iridium (Ir) (space group Fm-3m), isolated 0.68 nm thick (110) slab, slab of 5 atomic layers, ordered H adlayer (9.5 atoms/nm²) on the top surface, 300 K, transport along [001]; PBEsol on rescaled r²SCAN geometries (remark: not checked against measurements; functionals differ widely on its moments); width-normalised ballistic conductance for a chemical potential shift of -0.2 eV: 9.52 G₀/nm; width-normalised ballistic conductance for a chemical potential shift of -0.1 eV: 10.7 G₀/nm; width-normalised ballistic conductance for a chemical potential shift of +0.1 eV: 9.53 G₀/nm; width-normalised ballistic conductance for a chemical potential shift of +0.2 eV: 9.96 G₀/nm
scandium trialuminide (Al₃Sc) (space group Pm-3m), isolated 0.24 nm thick (111) slab, conduction along [10-1] at 300 K, thickness of 1 atomic plane; PBEsol on rescaled r²SCAN geometries (remark: not checked against measurements); width-normalised ballistic conductance for a chemical potential shift of -0.2 eV: 3.69 G₀/nm; width-normalised ballistic conductance for a chemical potential shift of -0.1 eV: 3.15 G₀/nm; width-normalised ballistic conductance for a chemical potential shift of +0.1 eV: 1.78 G₀/nm; width-normalised ballistic conductance for a chemical potential shift of +0.2 eV: 1.77 G₀/nm
Rh (space group Fm-3m), free-standing 1.14 nm thick (100) film, 6 atomic layers, with 6.9 F atoms/nm² adsorbed in an ordered layer on the top face, 300 K, current along [001]; PBEsol on rescaled r²SCAN geometries (remark: not checked against measurements); width-normalised ballistic conductance for a chemical potential shift of -0.2 eV: 22.5 G₀/nm; width-normalised ballistic conductance for a chemical potential shift of -0.1 eV: 21.8 G₀/nm; width-normalised ballistic conductance for a chemical potential shift of +0.1 eV: 20.6 G₀/nm; width-normalised ballistic conductance for a chemical potential shift of +0.2 eV: 20.7 G₀/nm
AlIr (space group Pm-3m), isolated 0.64 nm thick (110) slab, slab of 3 atomic layers, ordered Cl adlayer (7.9 atoms/nm²) on the top surface, 300 K, transport along [001]; RPBE on rescaled r²SCAN geometries (remark: not checked against measurements; the adsorbed atoms are so close that they probably repel and overlap); width-normalised ballistic conductance for a chemical potential shift of -0.2 eV: 7.30 G₀/nm; width-normalised ballistic conductance for a chemical potential shift of -0.1 eV: 7.67 G₀/nm; width-normalised ballistic conductance for a chemical potential shift of +0.1 eV: 6.38 G₀/nm; width-normalised ballistic conductance for a chemical potential shift of +0.2 eV: 6.14 G₀/nm
molybdenum phosphide (MoP) (space group P-6m2), isolated 1.11 nm thick (0001) slab, 7 atomic layers thick, Mo-terminated top and bottom, current in the [11-20] direction at 300 K; RPBE on rescaled r²SCAN geometries (remark: not checked against measurements); width-normalised ballistic conductance for a chemical potential shift of -0.2 eV: 11.7 G₀/nm; width-normalised ballistic conductance for a chemical potential shift of -0.1 eV: 11.2 G₀/nm; width-normalised ballistic conductance for a chemical potential shift of +0.1 eV: 8.60 G₀/nm; width-normalised ballistic conductance for a chemical potential shift of +0.2 eV: 8.83 G₀/nm
Cu (space group Fm-3m), free-standing 0.54 nm thick (100) film, 3 atomic layers, 300 K, current along [011]; r2SCAN (remark: not checked against measurements); conductance per unit width in the ballistic limit: 8.96 G₀/nm; conductance per unit cross-section in the ballistic limit: 1.29 ×10¹⁵ S/m²; specific ballistic conductance (G/A) divided by its bulk value: 1.10; σ/σ_bulk in the constant relaxation time approximation with τ = τ_bulk: 1.05
tantalum metal (Ta) (space group Im-3m), isolated 1.17 nm thick (110) slab, 5-layer slab at 300 K, current in the [1-1-1] direction; PBEsol + non-self-consistent spin-orbit coupling on rescaled r²SCAN geometries (remark: not checked against measurements); width-normalised ballistic conductance for a chemical potential shift of -0.2 eV: 22.1 G₀/nm; width-normalised ballistic conductance for a chemical potential shift of -0.1 eV: 20.2 G₀/nm; width-normalised ballistic conductance for a chemical potential shift of +0.1 eV: 19.0 G₀/nm; width-normalised ballistic conductance for a chemical potential shift of +0.2 eV: 18.5 G₀/nm
cobalt monosilicide (CoSi) (space group P2₁3), isolated 0.51 nm thick (111) slab, asymmetric slab of 8 atomic layers, Co-terminated top surface cut 0.71 Å above the next Si layer, T = 300 K, transport along [1-21]; RPBE on rescaled r²SCAN geometries (remark: not checked against measurements; a lower magnetic state may have been missed; functionals differ widely on its moments); conductance per unit width in the ballistic limit: 2.09 G₀/nm; conductance per unit cross-section in the ballistic limit: 0.316 ×10¹⁵ S/m²; specific ballistic conductance (G/A) divided by its bulk value: 4.14; σ/σ_bulk in the constant relaxation time approximation with τ = τ_bulk: 3.87; majority-spin fraction of the ballistic conductance: 50 %
cobalt (Co) (space group Fm-3m), isolated 0.69 nm thick (100) slab, 4-layer slab at 300 K, current in the [011] direction; r²SCAN on rescaled PBEsol geometries (remark: not checked against measurements; a lower magnetic state may have been missed); conductance per unit width in the ballistic limit: 12.3 G₀/nm; conductance per unit cross-section in the ballistic limit: 1.36 ×10¹⁵ S/m²; specific ballistic conductance (G/A) divided by its bulk value: 1.05; σ/σ_bulk in the constant relaxation time approximation with τ = τ_bulk: 0.987; majority-spin fraction of the ballistic conductance: 46 %
tungsten disilicide (WSi₂) (space group I4/mmm), isolated 1.14 nm thick (110) slab, 5-layer slab at 300 K, current in the [1-1-1] direction; PBEsol on rescaled r²SCAN geometries (remark: not checked against measurements); conductance per unit width in the ballistic limit: 6.59 G₀/nm; conductance per unit cross-section in the ballistic limit: 0.450 ×10¹⁵ S/m²; specific ballistic conductance (G/A) divided by its bulk value: 2.68; σ/σ_bulk in the constant relaxation time approximation with τ = τ_bulk: 1.41
ruthenium aluminide (RuAl) (space group Pm-3m), isolated 2.95 nm thick (110) slab, 14-layer slab at 300 K, current in the [001] direction; PBEsol + non-self-consistent spin-orbit coupling on rescaled r²SCAN geometries (remark: not checked against measurements; functionals differ widely on its moments); width-normalised ballistic conductance for a chemical potential shift of -0.2 eV: 45.3 G₀/nm; width-normalised ballistic conductance for a chemical potential shift of -0.1 eV: 44.9 G₀/nm; width-normalised ballistic conductance for a chemical potential shift of +0.1 eV: 42.8 G₀/nm; width-normalised ballistic conductance for a chemical potential shift of +0.2 eV: 38.5 G₀/nm
Mo (space group Im-3m), free-standing 3.94 nm thick (100) film, 25 atomic layers, 300 K, current along [011]; PBEsol + non-self-consistent spin-orbit coupling on rescaled r²SCAN geometries (remark: not checked against measurements); conductance per unit width in the ballistic limit: 40.8 G₀/nm; conductance per unit cross-section in the ballistic limit: 0.808 ×10¹⁵ S/m²; specific ballistic conductance (G/A) divided by its bulk value: 0.661; σ/σ_bulk in the constant relaxation time approximation with τ = τ_bulk: 0.427
titanium mononitride (TiN) (space group Fm-3m), isolated 0.64 nm thick (100) slab, slab of 3 atomic layers, ordered Cl adlayer (5.6 atoms/nm²) on the top surface, 300 K, transport along [011]; r2SCAN (remark: not checked against measurements); width-normalised ballistic conductance for a chemical potential shift of -0.2 eV: 7.13 G₀/nm; width-normalised ballistic conductance for a chemical potential shift of -0.1 eV: 7.16 G₀/nm; width-normalised ballistic conductance for a chemical potential shift of +0.1 eV: 7.66 G₀/nm; width-normalised ballistic conductance for a chemical potential shift of +0.2 eV: 8.75 G₀/nm
nickel monoaluminide (NiAl) (space group Pm-3m), isolated 3.04 nm thick (110) slab, 15-layer slab at 300 K, current in the [1-10] direction; PBEsol on rescaled r²SCAN geometries (remark: not checked against measurements); conductance per unit width in the ballistic limit: 35.6 G₀/nm; conductance per unit cross-section in the ballistic limit: 0.908 ×10¹⁵ S/m²; specific ballistic conductance (G/A) divided by its bulk value: 0.880; σ/σ_bulk in the constant relaxation time approximation with τ = τ_bulk: 0.798
ruthenium metal (Ru) (space group P6₃/mmc), isolated 0.43 nm thick (0001) slab, 2-layer slab at 300 K, current in the [11-20] direction; r2SCAN (remark: not checked against measurements); width-normalised ballistic conductance for a chemical potential shift of -0.2 eV: 9.77 G₀/nm; width-normalised ballistic conductance for a chemical potential shift of -0.1 eV: 9.58 G₀/nm; width-normalised ballistic conductance for a chemical potential shift of +0.1 eV: 9.20 G₀/nm; width-normalised ballistic conductance for a chemical potential shift of +0.2 eV: 12.0 G₀/nm
cobalt disilicide (CoSi₂) (space group Fm-3m), isolated 1.23 nm thick (111) slab, 12-atomic-layer slab, both surfaces Si-terminated, unrelaxed spacing of 0.77 Å to the subsurface Co layer, ordered O adlayer (8.2 atoms/nm²) on the top surface, T = 300 K, transport along [1-21]; RPBE on rescaled r²SCAN geometries (remark: not checked against measurements); conductance per unit width in the ballistic limit: 11.0 G₀/nm; conductance per unit cross-section in the ballistic limit: 0.684 ×10¹⁵ S/m²; specific ballistic conductance (G/A) divided by its bulk value: 0.857; σ/σ_bulk in the constant relaxation time approximation with τ = τ_bulk: 0.587; fraction of the adsorbate-free film's ballistic conductance along the same lattice direction: 0.823
elemental silver (Ag) (space group Fm-3m), isolated 0.41 nm thick (100) slab, 2-layer slab at 300 K, current in the [001] direction; RPBE on rescaled r²SCAN geometries (remark: not checked against measurements); conductance per unit width in the ballistic limit: 5.20 G₀/nm; conductance per unit cross-section in the ballistic limit: 0.957 ×10¹⁵ S/m²; specific ballistic conductance (G/A) divided by its bulk value: 1.16; σ/σ_bulk in the constant relaxation time approximation with τ = τ_bulk: 1.08
dinickel silicide (Ni₂Si) (space group Pnma), isolated 0.18 nm thick (010) slab, conduction along [001] at 300 K, thickness of 1 atomic plane; PBEsol on rescaled r²SCAN geometries (remark: not checked against measurements); conductance per unit width in the ballistic limit: 2.69 G₀/nm; conductance per unit cross-section in the ballistic limit: 1.13 ×10¹⁵ S/m²; specific ballistic conductance (G/A) divided by its bulk value: 1.84; σ/σ_bulk in the constant relaxation time approximation with τ = τ_bulk: 1.89; majority-spin fraction of the ballistic conductance: 59 %
osmium (Os) (space group P6₃/mmc), isolated 4.97 nm thick (0001) slab, 23-layer slab at 300 K, current in the [1-100] direction; RPBE on rescaled r²SCAN geometries (remark: not checked against measurements); conductance per unit width in the ballistic limit: 76.0 G₀/nm; conductance per unit cross-section in the ballistic limit: 1.18 ×10¹⁵ S/m²; specific ballistic conductance (G/A) divided by its bulk value: 1.05; σ/σ_bulk in the constant relaxation time approximation with τ = τ_bulk: 0.972
nickel monosilicide (NiSi) (space group Pnma), isolated 0.17 nm thick (010) slab, conduction along [100] at 300 K, thickness of 1 atomic plane; PBEsol on rescaled r²SCAN geometries (remark: not checked against measurements; as cut, the layer is separate chains rather than a bonded sheet; partly reconstructed from the ideal cut); width-normalised ballistic conductance for a chemical potential shift of -0.2 eV: 3.27 G₀/nm; width-normalised ballistic conductance for a chemical potential shift of -0.1 eV: 2.76 G₀/nm; width-normalised ballistic conductance for a chemical potential shift of +0.1 eV: 1.48 G₀/nm; width-normalised ballistic conductance for a chemical potential shift of +0.2 eV: 1.58 G₀/nm
AlPt (space group P2₁3), isolated 1.03 nm thick (110) slab, 18-atomic-layer slab, Al-terminated on both sides, unrelaxed spacing of 0.65 Å to the subsurface Al/Pt layer, T = 300 K, transport along [001]; r2SCAN (remark: not checked against measurements); width-normalised ballistic conductance for a chemical potential shift of -0.2 eV: 5.64 G₀/nm; width-normalised ballistic conductance for a chemical potential shift of -0.1 eV: 5.28 G₀/nm; width-normalised ballistic conductance for a chemical potential shift of +0.1 eV: 4.89 G₀/nm; width-normalised ballistic conductance for a chemical potential shift of +0.2 eV: 4.87 G₀/nm
titanium disilicide (TiSi₂) (space group Cmcm), isolated 0.53 nm thick (001) slab, 3-layer slab at 300 K, current in the [1-10] direction; PBEsol on rescaled r²SCAN geometries (remark: not checked against measurements); width-normalised ballistic conductance for a chemical potential shift of -0.2 eV: 4.58 G₀/nm; width-normalised ballistic conductance for a chemical potential shift of -0.1 eV: 4.58 G₀/nm; width-normalised ballistic conductance for a chemical potential shift of +0.1 eV: 4.69 G₀/nm; width-normalised ballistic conductance for a chemical potential shift of +0.2 eV: 4.76 G₀/nm
cobalt aluminide (CoAl) (space group Pm-3m), isolated 2.99 nm thick (110) slab, 15-layer slab at 300 K, current in the [1-10] direction; RPBE on rescaled PBEsol geometries (remark: not checked against measurements); width-normalised ballistic conductance for a chemical potential shift of -0.2 eV: 15.1 G₀/nm; width-normalised ballistic conductance for a chemical potential shift of -0.1 eV: 13.9 G₀/nm; width-normalised ballistic conductance for a chemical potential shift of +0.1 eV: 17.0 G₀/nm; width-normalised ballistic conductance for a chemical potential shift of +0.2 eV: 22.9 G₀/nm
tantalum phosphide (TaP) (space group I4₁md), isolated 0.43 nm thick (112) slab, Ta-terminated upper face, dissimilar lower face, 4 atomic layers, I ∥ [1-10] at 300 K; RPBE on rescaled r²SCAN geometries (remark: not checked against measurements; very sensitive to the Fermi level); width-normalised ballistic conductance for a chemical potential shift of -0.2 eV: 2.95 G₀/nm; width-normalised ballistic conductance for a chemical potential shift of -0.1 eV: 1.36 G₀/nm; width-normalised ballistic conductance for a chemical potential shift of +0.1 eV: 1.04 G₀/nm; width-normalised ballistic conductance for a chemical potential shift of +0.2 eV: 1.83 G₀/nm
CuAl2 (space group I4/mcm), free-standing 0.57 nm thick (110) film, 5 atomic layers, both faces Al-terminated and cut 1.35 Å above the next Al layer, with 4.9 N atoms/nm² adsorbed in an ordered layer on the top face, 300 K, current along [001]; PBEsol on rescaled r²SCAN geometries (remark: not checked against measurements); conductance per unit width in the ballistic limit: 4.16 G₀/nm; conductance per unit cross-section in the ballistic limit: 0.569 ×10¹⁵ S/m²; specific ballistic conductance (G/A) divided by its bulk value: 0.498; σ/σ_bulk in the constant relaxation time approximation with τ = τ_bulk: 0.203; fraction of the adsorbate-free film's ballistic conductance along the same lattice direction: 0.605
niobium arsenide (NbAs) (space group I4₁md), isolated 2.36 nm thick (001) slab, 16-atomic-layer slab, asymmetrically terminated with niobium on top, at 300 K, conduction along the high-conductance in-plane <100> axis; PBEsol on rescaled r²SCAN geometries (remark: not checked against measurements); conductance per unit width in the ballistic limit: 8.21 G₀/nm; conductance per unit cross-section in the ballistic limit: 0.272 ×10¹⁵ S/m²; specific ballistic conductance (G/A) divided by its bulk value: 5.01; σ/σ_bulk in the constant relaxation time approximation with τ = τ_bulk: 3.25; majority-spin fraction of the ballistic conductance: 52 %
gold (Au) (space group Fm-3m), isolated 1.19 nm thick (111) slab, 5-layer slab at 300 K, current in the [10-1] direction; PBEsol on rescaled r²SCAN geometries (remark: not checked against measurements); width-normalised ballistic conductance for a chemical potential shift of -0.2 eV: 14.1 G₀/nm; width-normalised ballistic conductance for a chemical potential shift of -0.1 eV: 14.2 G₀/nm; width-normalised ballistic conductance for a chemical potential shift of +0.1 eV: 14.5 G₀/nm; width-normalised ballistic conductance for a chemical potential shift of +0.2 eV: 14.7 G₀/nm
aluminum (Al) (space group Fm-3m), isolated 0.71 nm thick (110) slab, 5-layer slab at 300 K, current in the [1-10] direction; RPBE on rescaled r²SCAN geometries (remark: not checked against measurements); conductance per unit width in the ballistic limit: 12.4 G₀/nm; conductance per unit cross-section in the ballistic limit: 1.34 ×10¹⁵ S/m²; specific ballistic conductance (G/A) divided by its bulk value: 0.929; σ/σ_bulk in the constant relaxation time approximation with τ = τ_bulk: 0.903
tantalum arsenide (TaAs) (space group I4₁md), isolated 0.59 nm thick (001) slab, Ta-terminated upper face, dissimilar lower face, 4 atomic layers, 300 K, current flow along the in-plane <100> axis of lower conductance; RPBE on rescaled r²SCAN geometries (remark: not checked against measurements); conductance per unit width in the ballistic limit: 3.34 G₀/nm; conductance per unit cross-section in the ballistic limit: 0.438 ×10¹⁵ S/m²; specific ballistic conductance (G/A) divided by its bulk value: 10.8; σ/σ_bulk in the constant relaxation time approximation with τ = τ_bulk: 6.44; majority-spin fraction of the ballistic conductance: 61 %
W (space group Im-3m), free-standing 0.67 nm thick (110) film, 3 atomic layers, with 7 N atoms/nm² adsorbed in an ordered layer on the top face, 300 K, current along [1-1-1]; PBEsol + non-self-consistent spin-orbit coupling on rescaled r²SCAN geometries (remark: not checked against measurements); conductance per unit width in the ballistic limit: 7.55 G₀/nm; conductance per unit cross-section in the ballistic limit: 0.874 ×10¹⁵ S/m²; specific ballistic conductance (G/A) divided by its bulk value: 1.01; σ/σ_bulk in the constant relaxation time approximation with τ = τ_bulk: 0.613; fraction of the adsorbate-free film's ballistic conductance along the same lattice direction: 0.639
rhodium silicide (RhSi) (space group P2₁3), isolated 1.08 nm thick (111) slab, asymmetric slab of 16 atomic layers, Rh-terminated top surface cut 0.81 Å above the next Si layer, T = 300 K, transport along [10-1]; r2SCAN (remark: not checked against measurements); width-normalised ballistic conductance for a chemical potential shift of -0.2 eV: 2.69 G₀/nm; width-normalised ballistic conductance for a chemical potential shift of -0.1 eV: 3.18 G₀/nm; width-normalised ballistic conductance for a chemical potential shift of +0.1 eV: 1.87 G₀/nm; width-normalised ballistic conductance for a chemical potential shift of +0.2 eV: 0.792 G₀/nm
zirconium mononitride (ZrN) (space group Fm-3m), isolated 1.37 nm thick (100) slab, 6-layer slab at 300 K, current in the [011] direction; RPBE on rescaled r²SCAN geometries (remark: not checked against measurements); width-normalised ballistic conductance for a chemical potential shift of -0.2 eV: 16.3 G₀/nm; width-normalised ballistic conductance for a chemical potential shift of -0.1 eV: 16.2 G₀/nm; width-normalised ballistic conductance for a chemical potential shift of +0.1 eV: 16.7 G₀/nm; width-normalised ballistic conductance for a chemical potential shift of +0.2 eV: 17.7 G₀/nm